Calculations on (N_O + H) near the a-SiO₂/a-InGaZnO₄ interface (model 2) (1.8 angstroms inside the SiO₂ (amorphous) from interface 1) with DFT-HSE06 (remark: one site in one model; includes a wider rearrangement of the stack; the passivant doesn't stay bonded at the defect; not checked against measurements) yield an energy required to remove the H atom to a free neutral atom at fixed defect charge +3 of 5.31 eV.